We ran binary-encounter-Bethe (BEB) theory on G0W0 levels//ωB97X-D3(BJ) on gaseous WFCl4 (name: tetrachlorofluorotungsten) (remark: not checked against measurements) and found that its peak total electron-impact ionisation cross-section is 19.1 Å² and its electron kinetic energy at the ionisation cross-section peak (E<sub>peak</sub>) is 73 eV.

When gaseous SnCp(OH) (name: (cyclopentadienyl)(hydroxo)tin) is calculated with binary-encounter-Bethe (BEB) theory on G0W0 levels//ωB97X-D3(BJ) (remark: this method missed its lab check), the peak total electron-impact ionisation cross-section is 18.7 Å².

When gaseous GeH2MeCl (name: chloro(methyl)germane) is calculated with binary-encounter-Bethe (BEB) theory on Hartree-Fock orbitals with an ωB97M-V threshold (remark: this method missed its lab check), the peak total electron-impact ionisation cross-section is 10.1 Å².

When gaseous AlMe(acac) (name: (acetylacetonato)(methyl)aluminium) is calculated with binary-encounter-Bethe (BEB) theory on Hartree-Fock orbitals with an ωB97M-V threshold (remark: this method missed its lab check), the peak total electron-impact ionisation cross-section is 19.5 Å².

We ran binary-encounter-Bethe (BEB) theory on G0W0 levels//ωB97X-D3(BJ) on gaseous BaF (name: barium monofluoride) (remark: this method missed its lab check; too low, as an outer core shell is left out) and found that its peak total electron-impact ionisation cross-section is 7.13 Å².

When gaseous FNO2 (name: nitryl fluoride) is calculated with binary-encounter-Bethe (BEB) theory on G0W0 levels//ωB97X-D3(BJ) (remark: this method missed its lab check), the peak total electron-impact ionisation cross-section is 5.47 Å².

When gaseous Zr(NH2)2 (name: diamidozirconium) is calculated with binary-encounter-Bethe (BEB) theory on G0W0 levels//ωB97X-D3(BJ) (remark: not checked against measurements; a ground state's spin is unsure; spin-contaminated), the peak total electron-impact ionisation cross-section is 12.6 Å² and the electron kinetic energy at the ionisation cross-section peak (E<sub>peak</sub>) is 62 eV.

We ran binary-encounter-Bethe (BEB) theory on G0W0 levels//ωB97X-D3(BJ) on gaseous SiH(NH2)2 (name: diamidohydridosilicon) (remark: this method missed its lab check) and found that its peak total electron-impact ionisation cross-section is 9.69 Å².

We ran binary-encounter-Bethe (BEB) theory on G0W0 levels//ωB97X-D3(BJ) on gaseous ClF3 (name: chlorine trifluoride) (remark: this method missed its lab check) and found that its peak total electron-impact ionisation cross-section is 6.65 Å².

When gaseous In(OH2) (name: aquaindium) is calculated with binary-encounter-Bethe (BEB) theory on Hartree-Fock orbitals with an ωB97M-V threshold (remark: this method missed its lab check), the peak total electron-impact ionisation cross-section is 8.08 Å².

We ran binary-encounter-Bethe (BEB) theory on G0W0 levels//ωB97X-D3(BJ) on gaseous SiMe2(NCO) (name: (isocyanato)dimethylsilicon) (remark: this method missed its lab check) and found that its peak total electron-impact ionisation cross-section is 14.2 Å².

We ran binary-encounter-Bethe (BEB) theory on Hartree-Fock orbitals with an ωB97M-V threshold on gaseous Si(OMe)3(dmp) (name: (3-dimethylaminopropyl)trimethoxysilane) (remark: this method missed its lab check) and found that its peak total electron-impact ionisation cross-section is 30.6 Å².

We ran binary-encounter-Bethe (BEB) theory on G0W0 levels//ωB97X-D3(BJ) on gaseous HfF(NH3) (name: amminefluorohafnium) (remark: not checked against measurements) and found that its peak total electron-impact ionisation cross-section is 11.6 Å² and its electron kinetic energy at the ionisation cross-section peak (E<sub>peak</sub>) is 60 eV.

We ran binary-encounter-Bethe (BEB) theory on Hartree-Fock orbitals with an ωB97M-V threshold on gaseous GaCl(AsH3) (name: (arsine)chlorogallium) (remark: this method missed its lab check) and found that its peak total electron-impact ionisation cross-section is 11.8 Å².

When gaseous Ge(OH)4 (name: tetrahydroxygermane) is calculated with binary-encounter-Bethe (BEB) theory on G0W0 levels//ωB97X-D3(BJ) (remark: this method missed its lab check), the peak total electron-impact ionisation cross-section is 10.6 Å².

When gaseous Ru(vtms)(CO)3 (name: tricarbonyl(vinyltrimethylsilane)ruthenium) is calculated with binary-encounter-Bethe (BEB) theory on Hartree-Fock orbitals with an ωB97M-V threshold (remark: not checked against measurements), the peak total electron-impact ionisation cross-section is 28.6 Å² and the electron kinetic energy at the ionisation cross-section peak (E<sub>peak</sub>) is 80 eV.

When gaseous BCl2(acac) (name: (acetylacetonato)dichloroborane) is calculated with binary-encounter-Bethe (BEB) theory on Hartree-Fock orbitals with an ωB97M-V threshold (remark: this method missed its lab check), the peak total electron-impact ionisation cross-section is 20.7 Å².

When gaseous SnCpMe3 (name: (cyclopentadienyl)trimethyltin) is calculated with binary-encounter-Bethe (BEB) theory on G0W0 levels//ωB97X-D3(BJ) (remark: this method missed its lab check), the peak total electron-impact ionisation cross-section is 26.8 Å².

When gaseous Si(CF3)3 (name: tris(trifluoromethyl)silicon) is calculated with binary-encounter-Bethe (BEB) theory on Hartree-Fock orbitals with an ωB97M-V threshold (remark: this method missed its lab check), the peak total electron-impact ionisation cross-section is 14.2 Å².

We ran binary-encounter-Bethe (BEB) theory on G0W0 levels//ωB97X-D3(BJ) on gaseous HfF2Cl (name: chlorodifluorohafnium) (remark: not checked against measurements) and found that its peak total electron-impact ionisation cross-section is 9.75 Å² and its electron kinetic energy at the ionisation cross-section peak (E<sub>peak</sub>) is 84 eV.

When gaseous SiH(NEt2) (name: (diethylamido)hydridosilicon) is calculated with binary-encounter-Bethe (BEB) theory on Hartree-Fock orbitals with an ωB97M-V threshold (remark: this method missed its lab check), the peak total electron-impact ionisation cross-section is 16.5 Å².

When gaseous ScI2(OH) (name: hydroxodiiodoscandium) is calculated with binary-encounter-Bethe (BEB) theory on G0W0 levels//ωB97X-D3(BJ) (remark: not checked against measurements), the peak total electron-impact ionisation cross-section is 16.9 Å² and the electron kinetic energy at the ionisation cross-section peak (E<sub>peak</sub>) is 58 eV.

When gaseous TaF5(OMe2) (name: (dimethyl ether)pentafluorotantalum) is calculated with binary-encounter-Bethe (BEB) theory on G0W0 levels//ωB97X-D3(BJ) (remark: not checked against measurements), the peak total electron-impact ionisation cross-section is 16.8 Å² and the electron kinetic energy at the ionisation cross-section peak (E<sub>peak</sub>) is 103 eV.

We ran binary-encounter-Bethe (BEB) theory on G0W0 levels//ωB97X-D3(BJ) on gaseous MoCl3(NH2) (name: amidotrichloromolybdenum) (remark: not checked against measurements) and found that its peak total electron-impact ionisation cross-section is 18.3 Å² and its electron kinetic energy at the ionisation cross-section peak (E<sub>peak</sub>) is 70 eV.

When gaseous Se(SiH3)Cl (name: chloro(silyl)selenium) is calculated with binary-encounter-Bethe (BEB) theory on Hartree-Fock orbitals with an ωB97M-V threshold (remark: this method missed its lab check), the peak total electron-impact ionisation cross-section is 11.5 Å².

When gaseous Ga(SMe)3 (name: tris(methanethiolato)gallium) is calculated with binary-encounter-Bethe (BEB) theory on Hartree-Fock orbitals with an ωB97M-V threshold (remark: this method missed its lab check), the peak total electron-impact ionisation cross-section is 22.5 Å².

We ran binary-encounter-Bethe (BEB) theory on Hartree-Fock orbitals with an ωB97M-V threshold on gaseous GaCl3(PH3) (name: trichloro(phosphine)gallium) (remark: this method missed its lab check) and found that its peak total electron-impact ionisation cross-section is 16.1 Å².

When gaseous B(NH3) (name: ammineboron) is calculated with binary-encounter-Bethe (BEB) theory on Hartree-Fock orbitals with an ωB97M-V threshold (remark: this method missed its lab check), the peak total electron-impact ionisation cross-section is 6.42 Å².

When gaseous RuF2(CO)2 (name: dicarbonyldifluororuthenium) is calculated with binary-encounter-Bethe (BEB) theory on G0W0 levels//ωB97X-D3(BJ) (remark: not checked against measurements; a ground state's spin is unsure), the peak total electron-impact ionisation cross-section is 13.4 Å² and the electron kinetic energy at the ionisation cross-section peak (E<sub>peak</sub>) is 99 eV.

We ran binary-encounter-Bethe (BEB) theory on G0W0 levels//ωB97X-D3(BJ) on gaseous HfCp2F (name: bis(cyclopentadienyl)fluorohafnium) (remark: not checked against measurements) and found that its peak total electron-impact ionisation cross-section is 30.1 Å² and its electron kinetic energy at the ionisation cross-section peak (E<sub>peak</sub>) is 72 eV.

We ran binary-encounter-Bethe (BEB) theory on G0W0 levels//ωB97X-D3(BJ) on gaseous NiCl(NH2) (name: amidochloronickel) (remark: not checked against measurements) and found that its peak total electron-impact ionisation cross-section is 9.41 Å² and its electron kinetic energy at the ionisation cross-section peak (E<sub>peak</sub>) is 88 eV.

When gaseous SeMe(tBu) (name: (tert-butyl)(methyl)selenium) is calculated with binary-encounter-Bethe (BEB) theory on Hartree-Fock orbitals with an ωB97M-V threshold (remark: this method missed its lab check), the peak total electron-impact ionisation cross-section is 17.9 Å².